CsCl-type nickel monoaluminide, Mn on the Ni site
functional: PBEsol
remark: not checked against measurements
Ω_rel: 0.6 Å³
solute local moment: 0.0 Bohr magnetons
ΔM_tot (defective minus pristine cell): 0.0 Bohr magnetons
slope of the defect formation energy versus biaxial strain in the (001) plane (tensile positive): -4 meV/%
formation energy change per unit tensile strain under [100] uniaxial stress: -1 meV/%

isolated slab with 3 metal-atom layers built from bulk P21/c Hf0.5Zr0.5O2 in the (-111) orientation, 44 Å² in-plane cell with alternate Hf and Zr layers, 4 O replaced by 4 × 2 F at each of the two surfaces
functional: one-shot HSE06 on r2SCAN+rVV10 orbitals and geometries
remark: not checked against measurements
γ_surf (mean of both faces, relative to the crystal and free HF and H2O at 0 K): -1.00 J/m2
total energy referenced to the monoclinic (P21/c) bulk crystal and isolated HF and H2O at T = 0 K: -455.4 meV per cation
E_sub per substitution of 2 F for one O on the pristine slab, using HF and producing H2O (negative when energetically favoured): -1.428 eV
change in ionization potential relative to the bare film (from the bulk VBM, averaged over both surfaces): 2.56 eV

tetragonal (P42/nmc) HfO2 with Te on 3.12% of the cation sites, stress-free, one quasi-random Hf31TeO64 cell
functional: PBEsol
remark: not checked against measurements; the tetragonal cell has distorted in this method
shortest cell edge in the pseudocubic setting: 5.062 Å
middle pseudocubic lattice parameter: 5.102 Å
length of the longest pseudocubic cell edge: 5.164 Å

free-standing 2H-WTe2 monolayer with Cl at the Te site
functional: r2SCAN+rVV10
remark: depends on the cell's size; a carrier spreads over the cell; not checked against measurements
E_form (neutral, Cl2(g) and Te(s) reservoirs): 0.26 eV